DFT results

Compound, Symmetry, Functional, K0 [GPa]
Be3Cd2Zn2Se7, R3m, PBEsol, 64
CsTlIn2Cl4, P2/m, SevenNet-0 (machine-learned potential), 22